* TiTe5 in Cmcm: vdW-DF-cx formation energy -0.36 eV per atom
* RbAuAl2Te4 in C2/c: r2SCAN meta-GGA formation energy -0.61 eV per atom
* Ni3Pb2O8 in C2/m: r2SCAN+U formation energy -0.91 eV per atom
* Ru7Hf4As6 in P2_1/m: r2SCAN meta-GGA formation energy -0.62 eV per atom
* AlZnHgCuS4 in I-4: r2SCAN+rVV10 formation energy -0.77 eV per atom
* TlSnAs2 in R-3m: r2SCAN meta-GGA formation energy 0.02 eV per atom
* FeMg2LiO4 in Pmn2_1: r2SCAN+U+rVV10 formation energy -2.40 eV per atom
* BaAs2O6 in P-31m: r2SCAN meta-GGA formation energy -1.91 eV per atom
* MgMoO4 in P-1: HSE06 hybrid DFT formation energy -2.28 eV per atom; vs expt.: MgMoO4 (C2/m): formation enthalpy = -341.2 kcal/mol, or -2.466 eV/atom (298 K, EMF)
* HfPtO4 in P2/c: r2SCAN meta-GGA formation energy -2.12 eV per atom
* In2Ba3O6 in I4/mmm: HSE06 hybrid DFT formation energy -2.20 eV per atom
* FeB in P-6m2: r2SCAN meta-GGA formation energy 0.06 eV per atom; vs expt.: FeB (Pnma): formation enthalpy = -71.13 kJ/mol (298 K)
* Ca3Ta4N8 in R-3m: r2SCAN meta-GGA formation energy -1.40 eV per atom
* CuAl2 in Cmce: r2SCAN+rVV10 formation energy -0.17 eV per atom; vs expt.: CuAl2 (θ, I4/mcm): formation enthalpy = -40.2 kJ/mol
* Sc12C5S7 in C2/m: r2SCAN meta-GGA formation energy -1.67 eV per atom
* Cu2Y3O6 in I4/mmm: r2SCAN meta-GGA formation energy -2.75 eV per atom